Calculated properties

| compound | space group | case | functional | remark | energy of substitution [eV] |
|---|---|---|---|---|---|
| La2W3O12 | C2/c | Sc substituting for La, 1 in 4 | vdW-DF2 | doubtful: it includes the strain energy of another functional's geometry | 1.61 |